{"formula": "Hf1 O6 W2", "sg": "#60", "xc": "r²SCAN", "density ρ [g/cm³]": 10.39, "energy relative to competing phases [meV/atom]": 46, "E_coh per atom [eV per atom]": 6.99, "density of states at the Fermi level [per eV per atom]": 0.09}
{"formula": "As3 Au1 Ge2 Si1", "sg": "#160", "xc": "r2SCAN+rVV10", "density ρ [g/cm³]": 6.30, "E_coh per atom [eV per atom]": 3.63, "density of states at the Fermi level [per eV per atom]": 0.222}
{"formula": "Bi1 Mg1 Ni2", "sg": "#143", "xc": "r2SCAN+rVV10", "density ρ [g/cm³]": 8.46, "energy relative to competing phases [meV/atom]": 60, "E_coh per atom [eV per atom]": 3.64, "density of states at the Fermi level [per eV per atom]": 0.59}
{"formula": "Tl2Ba2GeSe5", "sg": "P21", "xc": "r²SCAN", "density ρ [g/cm³]": 5.93, "energy relative to competing phases [meV/atom]": 10, "E_coh per atom [eV per atom]": 3.72}
{"formula": "Ga2 S5 Ti1", "sg": "#11", "xc": "r2SCAN+rVV10", "density ρ [g/cm³]": 3.45, "energy relative to competing phases [meV/atom]": 48, "E_coh per atom [eV per atom]": 4.33}
{"formula": "Li1 Mg1 O4 V1", "sg": "#63", "xc": "r2SCAN+rVV10", "density ρ [g/cm³]": 3.27, "energy relative to competing phases [meV/atom]": -5, "E_coh per atom [eV per atom]": 5.59}
{"formula": "Ti2SnO5", "sg": "I4mm", "xc": "r2SCAN+rVV10", "density ρ [g/cm³]": 5.22, "energy relative to competing phases [meV/atom]": 222, "E_coh per atom [eV per atom]": 6.12}
{"formula": "Pt2 Te5 Y2", "sg": "#12", "case": "spin-restricted", "xc": "r2SCAN+rVV10", "density ρ [g/cm³]": 7.53, "E_coh per atom [eV per atom]": 4.71, "density of states at the Fermi level [per eV per atom]": 0.202}
{"formula": "YMn2AlZr2N6", "sg": "Cm", "xc": "r²SCAN", "density ρ [g/cm³]": 5.36, "E_coh per atom [eV per atom]": 5.89}
{"formula": "RuWO5", "sg": "Cc", "xc": "r2SCAN+rVV10", "density ρ [g/cm³]": 7.66, "energy relative to competing phases [meV/atom]": 58, "E_coh per atom [eV per atom]": 6.00}
{"formula": "ordered AgIn0.5Al0.5O2", "sg": "#143", "xc": "r²SCAN", "density ρ [g/cm³]": 6.79, "energy relative to competing phases [meV/atom]": 41, "E_coh per atom [eV per atom]": 4.56, "density of states at the Fermi level [per eV per atom]": 0.07}
{"formula": "In1 N5 Y4", "sg": "#166", "xc": "r²SCAN", "density ρ [g/cm³]": 6.31, "energy relative to competing phases [meV/atom]": 33, "E_coh per atom [eV per atom]": 5.84}
{"formula": "Al3 B1", "sg": "#187", "xc": "r²SCAN", "density ρ [g/cm³]": 2.83, "energy relative to competing phases [meV/atom]": 27, "E_coh per atom [eV per atom]": 4.24, "density of states at the Fermi level [per eV per atom]": 0.28}
{"formula": "As2 F4 O3", "sg": "#15", "xc": "r²SCAN", "density ρ [g/cm³]": 4.18, "energy relative to competing phases [meV/atom]": 98, "E_coh per atom [eV per atom]": 3.66}
{"formula": "Cr1 Nb1 P3", "sg": "#129", "xc": "r2SCAN+rVV10", "density ρ [g/cm³]": 5.36, "energy relative to competing phases [meV/atom]": 178, "E_coh per atom [eV per atom]": 4.77, "density of states at the Fermi level [per eV per atom]": 0.42}
{"formula": "ordered Zr0.5Ti0.5O2", "sg": "#12", "xc": "r²SCAN", "density ρ [g/cm³]": 4.22, "energy relative to competing phases [meV/atom]": 72, "E_coh per atom [eV per atom]": 7.09, "experiment": "Zr0.5Ti0.5O2 (orthorhombic, Pbcn): density = 5.15 g/cm³ (theoretical density from unit cell)"}